First-principles data

Compound  Symmetry  Case  Theory  Remark  Result
quartz-type germanium dioxide  -  P at the Ge position neighboring Al at the Ge position, charge +1, spin 1/2, about C1 symmetry, nucleus: Ge with 4 O at 1.72 to 1.75 Å, 3.48 Å from the atom with the most spin  HSE06  HSE06, which gave the structure, may spread the hole too far; the isotropic part lacks core polarization  ⁷³Ge isotropic HF parameter a 1.29 MHz; b(⁷³Ge) (hyperfine tensor with A∥ = a + 2b) -0.06 MHz
4H-silicon carbide  -  vanadium at the Si position neighboring Mg at the Si position, 4H polytype, charge +1, spin 1, on the hexagonal site of Si and the quasi-cubic site of Si, about Cs symmetry, nucleus: Si with 4 C at 1.86 to 1.89 Å, 1.86 Å from the atom with the most spin, mean of 2 alike  DD-PBE0 on HSE06 geometries  -  Voronoi spin population of the atom 0.009 electrons
hafnon (hafnium silicate)  -  O vacancy neighboring La at the Hf position, charge +2, spin 1/2, about C1 symmetry, nucleus: O with 1 Si at 1.60 Å, 1 Hf at 2.13 Å and 1 La at 2.43 Å, 2.41 Å from the atom with the most spin  r2SCAN on HSE06 geometries  the defect's images may have set the spin's place  nuclear quadrupole coupling constant of ¹⁷O 3.53 MHz; Voronoi spin population of the atom 0.107 electrons
Si(OH)$_{3}$-NH$_{2}$ + NH$_{3}$ reaction in water (Si–N bond breaking, silicon nitride cluster model)  -  extra explicit waters: 3, etchant: 1 M, mechanism: associative  r2SCAN-D4/SMD//B3LYP-D4  this method missed its lab check; the change with temperature is unreliable; ωB97M-V's Si-N barriers are far below those from measured etch rates  log10 k (Eyring, per bond, k in s⁻¹, 80 °C, 1 M etchant) 5.0
β-gallium oxide  C2/m  Fe at the Ga position, octahedrally coordinated Ga site, +1 charge state, spin with 2 unpaired electrons, without carrier scattering, 1e20 cm⁻³ defects  PBEsol (partly with r2SCAN force constants) + T-matrix and Boltzmann transport  the same calculation in r2SCAN missed its lab check on dopants that give free carriers; the defect's scattering is probably a little low; leaves out scattering by the defect's spin or reorientation; the change in the bonds probably reaches beyond the atoms calculated; sensitive to a small gap between the defect's levels  mean inverse phonon lifetime at 1.5 THz from defect-induced force-constant changes alone 0.56 ns⁻¹; mean inverse phonon lifetime at 2 THz from defect-induced force-constant changes alone 2.7 ns⁻¹; mean inverse phonon lifetime at 3 THz from defect-induced force-constant changes alone 8.4 ns⁻¹; mean inverse phonon lifetime at 4 THz from defect-induced force-constant changes alone 31 ns⁻¹; mean inverse phonon lifetime at 6 THz from defect-induced force-constant changes alone 43 ns⁻¹
atomic phosphorus (one atom) on free-standing pristine ML 1H-WS$_{2}$  -  at the penetration transition state  r2SCAN+rVV10  -  distance from the midplane of the sheet 0.02 Å; P Bader charge 0.20 e; local moment of P in the PAW sphere 0.00 Bohr magnetons; nearest-neighbor distance from guest P to sheet W 2.21 Å; maximum atomic displacement in the sheet 0.38 Å; substrate deformation energy 3.86 eV
a 4-atom Bi cluster on Pt(111)  -  lowest form found, unreacted with the surface  RPBE  the same calculation in r2SCAN+rVV10 missed its lab check  energy gain per atom on clustering of isolated adatoms (positive if clustering is favorable) -0.36 eV; binding energy per atom relative to free atoms (positive = bound) 3.48 eV; binding energy relative to separate adsorbed clusters of 2 and 2 atoms (positive if bound) -0.64 eV
hydroxylated (-111) surface of monoclinic ZrO$_{2}$ with 4.5 bridging OH groups per nm²  -  surface Zr atom (bonded to 6 O, and to F of the adsorbate; 1.6 Å below the adsorbate-free surface's top heavy atom) beside intact adsorbed XeF2, adsorbed at a surface density of 0.75 × 10¹⁴ per cm²  PBEsol ΔSCF on r2SCAN+rVV10 geometries  its lab check passed, but had no case like this; at best metastable, as a reacted form is lower; less sure for a transition metal in a compound  ΔE$_{B}$(Zr 3d5/2) relative to the substrate line -0.13 eV
the reaction CH3C(CH3)NCHCH2* → CH3C(CH3)NCHCH* + H* on Al-terminated Ni2Al3(10-11)  -  -  optB88-vdW//rev-vdW-DF2  not checked against measurements  ΔE of reaction with adsorbates at infinite separation 0.25 eV
reconstructed F-terminated amorphous SiO$_{2}$  -  one impact of a neutral 50 eV Ar atom, normal incidence, impact parameters 0.56 Å to F (1.4 Å deep) and 0.92 Å to Si (2.3 Å deep), slab at 0 K, depth measured from the topmost host atom, positive inward  r2SCAN molecular dynamics  one trajectory, not a mean; a learned potential made the glass  instantaneous projectile kinetic energy (t = 0.8 fs) 50.02 eV; instantaneous projectile kinetic energy (t = 5 fs) 49.87 eV; instantaneous projectile kinetic energy (t = 9.2 fs) 47.91 eV; instantaneous projectile kinetic energy (t = 13.7 fs) 35.50 eV; instantaneous projectile kinetic energy (t = 15.7 fs) 26.55 eV; instantaneous projectile kinetic energy (t = 19.9 fs) 15.06 eV
bare a-InGaZnO$_{4}$  -  reaction ZnEt2 → ZnEt* + Et* (dissociative adsorption), calculated in a cell of 1.16 square nanometers  r2SCAN+rVV10  one patch of a glass that a learned potential made  top of the slab's occupied states referenced to vacuum before the step -7.24 eV; pre-reaction slab LUMO (vs. vacuum) -5.32 eV; outward dipole moment change of the cell, from the pre-step surface to the adsorbed products 0.30 e Å
a free-standing (101) film of 6 cation layers cut from tetragonal (P42/nmc) Hf0.5Zr0.5O2  -  indexed on a 3.6 × 3.6 × 5.2 Å cell, Hf and Zr in alternate planes, 1×2 cell, bare, doped with 2 Y for Hf and 1 O vacancy per 90 Å² cell, dopants in the middle layers  PBEsol on r2SCAN+rVV10 geometries  not checked against measurements; its sign can depend on which middle layer the dopants took  change in vacuum level difference upon doping (initially higher-E$_{vac}$ face minus initially lower-E$_{vac}$ face) 0.05 eV
interstitial Ag in amorphous W$_{50}$Si$_{20}$N$_{30}$  -  largest interstitial voids as initial sites, relaxed, arithmetic mean over sites  PBEsol on r2SCAN geometries  not checked against measurements; a learned potential made the glass; the glass settled further at some sites  E$_{sol}$ vs. bulk Ag 1.35 eV
perovskite modification of GdScO$_{3}$  -  epitaxial (110) film, 0% in-plane biaxial strain, P-1 symmetry  r2SCAN+rVV10  not checked against measurements; 4f levels left out  calculated band-gap energy 5.0 eV
an extra Sn atom in amorphous Ta2N  -  relaxed from the largest voids, mean over sites  PBEsol on r2SCAN geometries  not checked against measurements; a learned potential made the glass; an estimate, as the glass settled further at some sites  E$_{sol}$ vs. bulk Sn 0.96 eV
Si(111) with every atop Si site capped by one H atom  -  ordered monolayer of the alkene C9H10 (Si-H* + R-CH=CH2 → Si-CH2CH2R*, R = benzyl)  optB88-vdW on rev-vdW-DF2 geometries  this kind of calculation missed its lab check  most favourable monolayer density in terms of energy per molecule (of 3.13, 3.91 and 5.21) 3.91 molecules/nm²
clean InAs(110)  -  reaction H2Se(g) → SeH* + H* (dissociative adsorption; SeH goes to the In atom and H to the As atom) at two bonded surface atoms (bare In and bare As), 1.57 nm² cell  RPBE//r2SCAN+rVV10  not checked against measurements  reactant adsorption energy (negative if bound) -0.26 eV; energy of reaction, from isolated reactants to product -0.50 eV
(110)-cut slab of B1-AlN (Fm-3m) with 10 cationic layers and vacuum on both sides  -  (2×2) cell, 5 H$_{2}$O(ads)/46 Å² on each side  r2SCAN+rVV10  not checked against measurements  ⟨q$_{Bader}$⟩ of cations in cation layer 1 (surface layer = 1, average of both faces) 2.49 e; ⟨q$_{Bader}$⟩ of cations in cation layer 2 (surface layer = 1, average of both faces) 2.48 e; ⟨q$_{Bader}$⟩ of cations in cation layer 3 (surface layer = 1, average of both faces) 2.47 e; ⟨q$_{Bader}$⟩ of cations in cation layer 4 (surface layer = 1, average of both faces) 2.47 e; ⟨q$_{Bader}$⟩ of cations in cation layer 5 (surface layer = 1, average of both faces) 2.47 e
Nb(110) surface carrying 4.3 adsorbed oxygen atoms per nm², with no termination before adsorption  -  reaction 1/2 O2(g) → O(surface), simulation cell with a 0.92 nm² cross-section parallel to the surface  rev-vdW-DF2//r2SCAN+rVV10  r2SCAN+rVV10 missed its lab check  average reaction energy from zero to this coverage -4.97 eV; mean energy change of the reaction on going from 3.3 nm⁻² to this coverage -4.95 eV
Rh in place of one Ru atom 0.3 Å below the Ru(10-11) surface  -  -  r2SCAN+rVV10 on rescaled rev-vdW-DF2 geometries  the same calculation in rev-vdW-DF2 missed its lab check on pure metals  E$_{f}$(Rh_Ru) with respect to solid Rh and Ru -0.39 eV; ΔE$_{seg}$ (this site minus the equivalent site at 4.4 Å depth) -0.36 eV
rock-salt MgO with 1 B and 1 Li on Mg sites in a 16-formula-unit supercell  -  lowest-energy configuration found, zero stress, space group Cm, pseudocubic axes with a ≤ b ≤ c  LDA  not checked against measurements; includes local shifts around the defects  average polar displacement of Mg along a 0.020 Å; average Mg polar off-centering along b 0.020 Å; c component of the average Mg polar displacement 0.040 Å; ionic contribution to the polarization based on formal charges 24.9 μC/cm²
amorphous mixed oxide of indium, gallium and zinc in the atomic proportions 5:1:3  -  O vacancy (charge 0)  r2SCAN  not checked against measurements; a learned potential made the glass; with the core hole its sign may differ; some sites may ionize in a larger cell; some sites aren't minima in HSE06  site-averaged initial-state chemical shift of the O 1s binding energy (mean for neighbouring O atoms up to 4 Å from the defect, relative to their own defect-free values, 21 defect sites) 0.01 eV; initial-state O 1s core-electron binding energy shift (ΔCEBE) from the same atoms in the defect-free host, averaged over O within 4 Å of the defect, minimum of 21 sites sampled -0.15 eV; initial-state chemical shift of the O 1s binding energy (average for neighbouring O atoms up to 4 Å from the defect, relative to their own defect-free values, upper end of the range over 21 sites) 0.13 eV; scatter (1σ) of the initial-state O 1s binding-energy shift among 21 sites, each averaged over the O within 4 Å of the defect, relative to the same atoms without it 0.07 eV
Cl* on Si-terminated TaSi$_{2}$(10-12) pre-covered with 7.9 Cl nm⁻²  -  1.53 nm² of surface per periodic cell  RPBE//rev-vdW-DF2  the same calculation in rev-vdW-DF2 missed its lab check on clean surfaces; the surface itself rearranges; the layer rearranges into a lower form than its reference; the layer has a lower arrangement that the search missed; may include a further rebuilding of the surface  binding energy to the surface (negative if bound) -2.04 eV; adsorption energy difference from the bare surface (positive if weaker) 1.07 eV
gas-phase [Cu(iPr-amd)] + O ⟶ [Cu(CH$_{3}$CH(CH$_{2}$)NC(CH$_{3}$)NCH(CH$_{3}$)CH$_{3}$)] + OH  -  iPr-amd: N,N'-diisopropylacetamidinate  transition-state theory with Eckart tunneling on PBE0-D3(BJ)//ωB97X-D3(BJ)  not checked against measurements; in ωB97M-V at 300 °C it's limited by collisions, so only an upper bound; overstated, as the saddle lies below the reactants; the pair may be trapped as a complex  log10 k at 100 °C (high-pressure limit, k in cm³ molecule⁻¹ s⁻¹) -9.2; log10 k at 200 °C (high-pressure limit, k in cm³ molecule⁻¹ s⁻¹) -9.2; log10 k at 300 °C (high-pressure limit, k in cm³ molecule⁻¹ s⁻¹) -9.1; log10 k at 400 °C (high-pressure limit, k in cm³ molecule⁻¹ s⁻¹) -9.1
uncovered (111) face of palladium  -  C atom (in C2H5; bonded to 2 H and C, and to Pd of the surface) of the adsorbed product of the step ZnEt2 → ZnEt* + Et*, adsorbed at a surface density of 0.95 × 10¹⁴ per cm²  r2SCAN ΔSCF on r2SCAN+rVV10 geometries  its lab check passed, but had no case like this; the product may have lower forms  C 1s BE (vs. E$_{F}$, one-point calibration to experiment) 283.11 eV
aqueous reaction SiF$_{3}$-N(SiH$_{3}$)$_{2}$ + F⁻ (Si–N cleavage, SiN_x cluster model)  -  extra explicit waters: 6, etchant: 1 M, mechanism: associative  LC-ωPBE-D3(BJ)/SMD//B3LYP-D4  this method missed its lab check; no saddle was found, so a constrained structure stands in for it  ΔG‡(TS1) vs. separated reactants (Si–F formation, 25 °C) 20.3 kJ mol⁻¹
Ce-doped polar orthorhombic ZrO$_{2}$ (Pca2₁) with Ce on 6.25% of cation sites  -  film orientation (111), biaxial strain +1%, one Zr$_{30}$Ce$_{2}$O$_{64}$ SQS, switching path: uniform, via Pbcm, oxygen through the cation planes  PBEsol  not checked against measurements  energy barrier for polarization reversal 143.1 meV per formula unit; energy difference between the reversed and initial states at fixed dopant positions -2.7 meV per formula unit; P$_{s}$ along c (ΔP/2) 69.8 μC/cm²
reaction HfHCp(NH)Cl* → HfHCpCl* + NH* on Hf/N-terminated HfN(100)  -  -  RPBE//rev-vdW-DF2  -  intrinsic activation energy of the surface step, from the adsorbed reactant 1.86 eV
bare TiN(100)  -  Mo atom (bonded to O and 4 Cl, and to N of the surface) of intact adsorbed MoOCl4, coverage 0.86 per nm²  r2SCAN on r2SCAN+rVV10 geometries  partly dissociated, with a bond stretched by over 18%; may be in another magnetic state  net Bader charge of the molybdenum atom in the ground state 1.74 e; Mo Bader charge (core-hole state, incl. hole charge) 1.31 e; adsorbate Bader electron gain in the core-hole state (overstates charge transfer) 1.23
vacant arsenic site near the boundary between the Al$_{2}$O$_{3}$ overlayer and gallium-terminated GaAs(001)  -  GaAs side, 1.7 Å from interface 1, i.e. the upper (001) face of GaAs with cation termination meeting Al$_{2}$O$_{3}$  HISS  one site in one model; one charge is only metastable; the defect moves or rebonds away from this site; includes a wider rearrangement of the stack; the same calculation in HSE06 missed its lab check  energy of the -1/-2 transition level relative to the valence-band edge of GaAs 2.42 eV
an As vacancy near the interface of pseudomorphic In0.5Al0.5As on In0.5Ga0.5As(001)  -  5.1 Å into the In0.5Al0.5As from interface 1, at a site bonded to 2 Al + 2 In  HSE06  one site in one model; one charge is only metastable; includes a wider rearrangement of the stack; this method missed its lab check  energy of the -1/-2 transition level relative to the valence-band edge of In$_{0.5}$Ga$_{0.5}$As 1.31 eV; (-1/-2) charge transition level below the CBM of In$_{0.5}$Ga$_{0.5}$As -0.79 eV; energy of the -1/-2 transition level relative to the valence-band edge of In$_{0.5}$Al$_{0.5}$As 1.53 eV; (-1/-2) charge transition level below the CBM of In$_{0.5}$Al$_{0.5}$As -0.20 eV
HfZrO4  Pc  Al on Zr's site next to F on O's site, polar orthorhombic phase, Hf and Zr in alternate (001) planes, charge -1, spin 1/2, on the O site with 1 Hf and 2 Zr at a mean 2.11 Å, about C1 symmetry, nucleus: Zr with 7 O at 2.06 to 2.29 Å, 3.49 Å from the atom with the most spin  DD-PBE0 on HSE06 geometries  hardly checked against measurements for such a metal; much of the isotropic part may be the PAW potential's error; the isotropic part is numerically unsure by about 3 MHz; the orbital term is left out, and may be large; the isotropic part lacks core polarization  isotropic ⁹¹Zr HFCC 12.7 MHz